DFT results

AuErZn<sub>4</sub> (space group F-43m, #216)
functional: HSE06
theoretical energy band gap: 0.00 eV

BrCl<sub>4</sub>InK<sub>4</sub> (space group Cm, #8), (001) in-plane biaxial strain of +2.4%
functional: HSE06
theoretical energy band gap: 4.09 eV